First-principles data

1. ZrZnAg [P4/nmm]: r2SCAN+SOC V/N 18.1 Å³ per atom